Computed values

Task: estimate the PBEsol result for Sr2Cu3Al (Cm).
Answer: average Cu-site bond length (first coordination sphere) 2.932 angstrom

Task: estimate the PBEsol result for Ba2Cu3Al (Cm, monoclinic).
Answer: average Cu-site bond length (first coordination sphere) 2.480 angstrom